First-principles data

Task: estimate the PBE0-D3(BJ)//ωB97X-D3(BJ) result for the reactant complex of the gas-phase protolysis MoO(NH2)3Cl + NH3 → MoO(NH2)4 + HCl (singlet) (remark: not checked against measurements).
Answer: enthalpy relative to the separated reactants at 298 K -32.7 kJ mol⁻¹

Q: What does PW6B95-D3(BJ)//ωB97X-D3(BJ) give for the reactant complex of the gas-phase addition Nb((CH3)3CN)(N(CH3)2)3 + SiH2Cl2 → Nb(SiH2ClNC(CH3)3)(N(CH3)2)3Cl (singlet) (remark: not checked against measurements)?
A: The enthalpy relative to the separated reactants at 298 K is -52.0 kJ mol⁻¹.